Computed values

When N replacing O adjacent to a Zn self-interstitial (N_O–Zn_i) in zinc(II) oxide (charge +2, spin 1/2, about C1 symmetry, nucleus: Zn with 4 O at 1.92 to 2.26 Å, 1 N at 2.11 Å and 5 Zn at 2.48 to 2.65 Å, part of the defect, 2.11 Å from the atom with the most spin) is calculated with DD-PBE0 on HSE06 geometries, the net spin on the atom (in its Voronoi cell) is 0.001 electrons.
When an In atom (bonded to 5 O; 3.58 Å from the defect) at an O vacancy holding one H (charge -1; as H on metal; the missing O was bonded to 1 In and 3 Zn; nearest metals Zn at 1.5 Å, Zn at 1.7 Å, Zn at 1.8 Å, Zn at 2.6 Å and Zn at 2.9 Å) in amorphous In-Zn-O with In:Zn = 1:3 is calculated with r2SCAN (remark: not checked against measurements; a learned potential made the glass; metals trap two of the electrons, and in HSE06 such forms are almost never as stable as charge +1; without the cell's charged background, about 0.2 eV higher per unit of positive charge; with the core hole its sign may differ), the initial-state In 1s binding-energy shift (relative to its element's mean in the defect-free film) is 0.23 eV and the initial-state In 1s binding-energy shift (relative to the same atom without the defect) is 0.04 eV.
When the gas-phase dissociative electron attachment e⁻ + SnMe2 → SnMe⁻ + CH3 is calculated with B2GP-PLYP-D3(BJ)//ωB97X-D3(BJ) (remark: not checked against measurements), the thermochemical threshold energy at 0 K is 1.47 eV.
When the gas-phase reaction GeCl3Br → GeCl2Br + Cl is calculated with r2SCAN-D4//PBE0-D3(BJ), the bond dissociation enthalpy at 298 K is 354.2 kJ/mol.
We ran CCSD(T)//ωB97X-D3(BJ) on the gas-phase EI fragmentation pathway CFCl2I + e⁻ → CFCl2 + I⁺ + 2e⁻ and found that its thermochemical threshold energy at 0 K is 12.11 eV.
We ran r2SCAN ΔSCF on HSE06 geometries on an O atom (bonded to 3 Hf at 2.10 to 2.12 Å; 1.7 Å into the amorphous HfO2 from the interface) in a stack of a-HfO2-coated a-InGa3Zn2O8 (remark: atoms' shifts narrowly missed their lab check; one small model of the interface; includes this model's interface dipole) and found that its core-level O 1s binding-energy shift (relative to the mean line inside the amorphous InGa3Zn2O8) is -0.45 eV.
We ran transition-state theory with Eckart tunneling on ωB97M-V//ωB97X-D3(BJ) on the gas-phase reaction Hf(CH3O)(MeCp)2(CH3) + SiH(NH2)3 → HfH(CH3O)(MeCp)2 + Si(CH3)(NH2)3 (second reactant: a molecular model of a hydride on nitride; surface modeled: silicon nitride) (remark: not checked against measurements) and found that its log10 of the rate constant in cm³ molecule⁻¹ s⁻¹ (100 °C, high-pressure limit) is -30.3, its log10 of the rate constant in cm³ molecule⁻¹ s⁻¹ (200 °C, high-pressure limit) is -27.5, its log10 of the rate constant in cm³ molecule⁻¹ s⁻¹ (300 °C, high-pressure limit) is -25.7 and its log10 of the rate constant in cm³ molecule⁻¹ s⁻¹ (400 °C, high-pressure limit) is -24.4.
We ran a collision-limit estimate on ωB97M-V//PBE0-D3(BJ) on the gas-phase reaction NHBr2 → NBr2 + H (remark: not checked against measurements) and found that its log10 of an upper bound on the high-pressure rate constant in s⁻¹ (200 °C) is -22.2, its log10 of an upper bound on the high-pressure rate constant in s⁻¹ (300 °C) is -15.4 and its log10 of an upper bound on the high-pressure rate constant in s⁻¹ (400 °C) is -10.6.
When the reaction [C6H17N2Si]* + Ru(tmm)(CO)3 → [C6H17N2Si]Ru(tmm)(CO)2* + CO (Ru(tmm)(CO)3 = tricarbonyl(trimethylenemethane)ruthenium) at a full inhibitor layer of bis(dimethylamino)dimethylsilane (bound by SiMe2(NMe2)2 → SiC6H17N2* + ½ H2; 2.0 per nm²) on bare Mo(110) surface (1.54 nm² cell, gas at 10 Pa) is calculated with transition-state theory on r2SCAN+rVV10 (remark: not checked against measurements; an upper limit; from a constrained structure, not a true saddle; the true top may be higher; with estimated vibrations), the log10 of the prefactor of the reaction from the adsorbed state in s⁻¹ (250 °C) is 10.6 and the log10 of the rate constant of the reaction from the adsorbed state in s⁻¹ (250 °C) is -5.9.
When a surface Rh atom (bonded to 9 Rh, and to C and Al of the adsorbate; 0.2 Å above the adsorbate-free surface's top heavy atom) beside intact adsorbed AlMe2(OiPr) on bare Rh(111) (coverage 1.01 per nm²) is calculated with RPBE ΔSCF on r2SCAN+rVV10 geometries (remark: its lab check passed, but had no case like this; partly dissociated, with a bond stretched by over 18%; at best metastable, as a reacted form is lower), the core-level Rh 3d5/2 binding energy (from the Fermi level, calibrated to one measured line) is 307.15 eV and the core-level Rh 3d5/2 binding-energy shift (relative to the substrate's own line) is -0.07 eV.
We ran PBEsol on P42/nmc ZrO2 containing 6.25 cation% Sn and non-compensating O vacancies on 3.12% of the O sublattice (stress-free, one quasi-random Zr30Sn2O62 cell) (remark: the same calculation in r2SCAN+rVV10 missed its lab check) and found that its energy relative to the polar Pca21 phase is 6.0 meV per formula unit.
We ran ωB97M-V//ωB97X-D3(BJ) on the gas-phase dissociation NHBr2⁻ (in loosely held pieces) → NHBr + Br⁻ (remark: not checked against measurements) and found that its dissociation energy at 0 K is 0.61 eV.
When B replacing O (B_O) in anatase (titania) (with the pure elements as reservoirs) is calculated with HSE06 (remark: an unsure finite-size correction; not checked against measurements), the formation energy with Fermi level in mid gap is -4.36 eV, the most stable charge with Fermi level in mid gap is 5 e and the formation energy with Fermi level at valence band top (charge +5) is -13.57 eV.
When gaseous B(GeH3)Cl2⁺ (doublet, cation of: dichloro(germyl)borane) is calculated with ωB97X-D3(BJ), the B-Ge distance is 2.392 Å, the B-Cl distance (center to ligand) is 1.671 Å, the Cl-B-Cl angle is 140 degrees and the Cl-B-Ge angle is 110 degrees.
We ran harmonic transition-state theory on r2SCAN+rVV10//rev-vdW-DF2 on the reaction Nb(CH3)* → Nb* + CH3* on Si-terminated NbSi2(10-12) (remark: the same calculation in rev-vdW-DF2 missed its lab check on barriers; the surface itself rearranges; the saddle has no imaginary mode on a rigid slab; an earlier saddle may be higher; the saddle is mainly another motion than the bond's breaking) and found that its log10 of the backward rate constant in s⁻¹ (300 °C, per site at unit coverages) is 4.6.
We ran LC-ωPBE-D3(BJ)/SMD//B3LYP-D4 on the aqueous cleavage of the Si-Sb bond of SiH2(OH)-SbH2 (a cluster model of antimony-doped silicon) by F⁻ (3 further explicit waters, etchant at 1 mol/L, associative path) (remark: this method missed its lab check) and found that its Gibbs energy of the product complex relative to the separated reactants (25 °C) is -24.8 kJ/mol.
We ran ωB97X-D3(BJ) on gaseous GaMe2(NC4H8)⁻ (doublet, anion of: dimethyl(pyrrolidino)gallium) (remark: the ion is at best metastable) and found that its Ga-C distance (center to ligand) is 2.026 Å, its Ga-N distance is 1.932 Å, its C-Ga-C angle is 114 degrees and its C-Ga-N angle is 107 degrees.
When Cu replacing Hf (Cu_Hf) in monoclinic hafnium dioxide (charge +1, spin 1, about C1 symmetry, nucleus: O with 2 Hf at 2.06 to 2.09 Å and 1 O at 2.30 Å, 2.71 Å from the atom with the most spin) is calculated with HSE06 (remark: a lower, rearranged state exists; the ground state is unsure), the isotropic ¹⁷O hyperfine coupling a is -23.2 MHz, the axial ¹⁷O hyperfine coupling b (A∥ = a + 2b) is -57.5 MHz, the quadrupole coupling eQVzz/h of ¹⁷O is -12.4 MHz, the field-gradient asymmetry η is 0.30, the net spin on the atom (in its Voronoi cell) is 0.744 electrons and the net s spin on the atom (in its PAW sphere) is 0.011 electrons.
We ran r2SCAN + spin-orbit coupling + Boltzmann transport with a constant relaxation time on klockmannite CuSe [P63/mmc] (r2SCAN structure) (remark: the same calculation in r2SCAN missed its lab check on Hall coefficients for a constant mean free path; so anisotropic that a polycrystal's value can lie far from the mean) and found that its ordinary weak-field Hall coefficient at 295 K (negative if electron-like) (field along a) is 3.99 ×10⁻¹⁰ m³/C, its ordinary weak-field Hall coefficient at 295 K (negative if electron-like) (field along c) is 7.70 ×10⁻¹⁰ m³/C and its ordinary weak-field Hall coefficient at 295 K (negative if electron-like) (averaged over directions) is 5.22 ×10⁻¹⁰ m³/C.
We ran LDA on wz-Al0.67Sc0.33N:Ca,Hf with 2.08% Ca and 2.08% Hf as percentages of all cation sites (stress-free, one quasi-random Al30Sc16HfCaN48 cell, single domain) (remark: the same calculation in r2SCAN+rVV10 missed its lab check) and found that its piezoelectric constant d33 is 38.9 pm/V, its piezoelectric constant d31 is -13.7 pm/V, its piezoelectric constant d15 is -2.6 pm/V and its piezoelectric constant d33,f of a clamped film (along c) is 16.81 pm/V.
We ran DD-RSH-CAM on Co replacing Ge (Co_Ge) in zinc blende Ge0.5Si0.5 (remark: this method missed its lab check on levels) and found that its emission width at 300 K (hole capture at charge -1) is 0.20 eV.
We ran r2SCAN+rVV10 on the reaction Sc (adatom) + Ga (top layer) → Sc (top layer) + Ga (adatom) (incorporation of an adatom) on clean GaN(11-20) (1.14 nm² cell) (remark: not checked against measurements; includes a rearrangement of the surface) and found that its incorporation energy (negative if favourable) is -2.10 eV.
When the gas-phase reaction Zr(NEtMe)(OMe)3 → Zr(NHMe)(OMe)3 + C2H4 is calculated with ωB97M-V//PBE0-D3(BJ) (remark: not checked against measurements), the reaction enthalpy at 298 K is 84.8 kJ/mol, the Gibbs energy of reaction at 298 K and 1 bar is 32 kJ/mol, the Gibbs energy of reaction at 500 K and 1 bar is -4 kJ/mol and the Gibbs energy of reaction at 700 K and 1 bar is -40 kJ/mol.
We ran ωB97M(2)//PBE0-D3(BJ) on the gas-phase reaction cyclo[C(CH2CH3)CH2CH2CH2CH2CH] → cyclo[C(CH2)CH2CH2CH2CH2CH] + CH3 and found that its reaction enthalpy at 298 K is 323.1 kJ/mol.